First-principles data

Calculations on GB diffusion of Mg in the Σ5 (310)[001] symmetric tilt GB of fcc Cu with RPBE (remark: the same calculation in r2SCAN missed its lab check) yield a segregation energy from its most stable site in bulk Cu (negative if bound) of -0.79 eV.